α-quartz SiO2(10-10) with 7.6 vicinal silanols per nm², adsorbed product of the step O-H* + WF6 → O-WF5* + HF, coverage 0.76 per nm² by r2SCAN on r2SCAN+rVV10 geometries (remark: the product may have lower forms) -> ΔE_vac (adsorbate-covered minus adsorbate-free surface) 0.25 eV
OH-terminated α-Al2O3(1-102) with terminal and bridging OH densities of 4.1 and 4.1 nm⁻², respectively, reacted SiH2Cl2 (split into ClH2Si (on O) and Cl (on Al)), coverage 0.82 per nm² by r2SCAN on r2SCAN+rVV10 geometries (remark: other products may be lower) -> ΔE_vac (adsorbate-covered minus adsorbate-free surface) -0.10 eV
Si3N4(0001) (β phase, OH: 6.0 nm⁻², NH: 6.0 nm⁻²), reacted Ta(NMe2)5 (turned into C10H31N5Ta (with H from the slab, with no bond to the surface)), coverage 0.67 per nm² by r2SCAN on r2SCAN+rVV10 geometries (remark: the surface is metastable, as it has a lower form; other products may be lower) -> ΔE_vac (adsorbate-covered minus adsorbate-free surface) -1.95 eV
zinc-blende ZnS(110) with a monolayer of H2S (one per top-layer Zn) that is one-third dissociated to SH and H, adsorbed product of the step S-H* + AlMe3 → S-AlMe2* + CH4, coverage 0.82 per nm² by r2SCAN on r2SCAN+rVV10 geometries (remark: the surface is metastable, as it has a lower form; the product may have lower forms) -> ΔE_vac (adsorbate-covered minus adsorbate-free surface) 0.13 eV
hydroxylated monoclinic HfO2(001) surface (7.6 bridging OH/nm²), adsorbed product of the step O-H* + MgCp2 → O-Mg(C5H5)* + CpH, coverage 0.95 per nm² by r2SCAN on r2SCAN+rVV10 geometries (remark: the product may have lower forms) -> ΔE_vac (adsorbate-covered minus adsorbate-free surface) 0.29 eV
hydroxylated monoclinic ZrO2(-111) surface (4.5 bridging OH/nm²), intact adsorbed butanal, coverage 0.75 per nm² by r2SCAN on r2SCAN+rVV10 geometries (remark: a bond of the surface opens) -> ΔE_vac (adsorbate-covered minus adsorbate-free surface) -0.19 eV
clean wurtzite ZnO(10-10), reacted hexafluoroacetylacetone (enol) (split into C5HF6O2 (on Zn) and H (on O)), coverage 0.75 per nm² by r2SCAN on r2SCAN+rVV10 geometries (remark: other products may be lower) -> ΔE_vac (adsorbate-covered minus adsorbate-free surface) 0.03 eV
bare Cu2O(111), reacted GaEt3 (split into C4H10Ga (on O) and C2H5CuO (with CuO from the slab, with no bond to the surface)), coverage 0.81 per nm² by r2SCAN on r2SCAN+rVV10 geometries (remark: another termination may be more stable; the surface is metastable, as it has a lower form; includes a rearrangement of the slab; other products may be lower) -> ΔE_vac (adsorbate-covered minus adsorbate-free surface) -0.62 eV
AlN(10-10), with one NH2 on each top Al and one H on each top N, adsorbed product of the step N-AlMe(OiPr)* + N2H4 → N-Al(OiPr)(NHNH2)* + CH4 (earlier: AlMe2(OiPr) monomer binds at N-H and loses Me as CH4), coverage 1.08 per nm² by r2SCAN on r2SCAN+rVV10 geometries (remark: the product may have lower forms) -> ΔE_vac (adsorbate-covered minus adsorbate-free surface) -0.34 eV
TiO2(101) (anatase, clean surface), intact adsorbed thiophene, coverage 0.86 per nm² by r2SCAN on r2SCAN+rVV10 geometries -> ΔE_vac (adsorbate-covered minus adsorbate-free surface) -0.42 eV
bare Si0.5Ge0.5(100), with buckled dimers (p(2×2)), reacted SiF4 (split into F3Si (on Ge) and F (on Si)), coverage 0.82 per nm² by r2SCAN on r2SCAN+rVV10 geometries (remark: one random arrangement of the alloy; other products may be lower) -> ΔE_vac (adsorbate-covered minus adsorbate-free surface) 0.42 eV
Br/Si(100)-(2×1) (1 ML, one Br per dimer atom), reacted GaMe3 (split into C2H6BrGa (with Br from the slab, with no bond to the surface) and CH3 (on Si)), coverage 0.85 per nm² by r2SCAN on r2SCAN+rVV10 geometries (remark: other products may be lower) -> ΔE_vac (adsorbate-covered minus adsorbate-free surface) -0.14 eV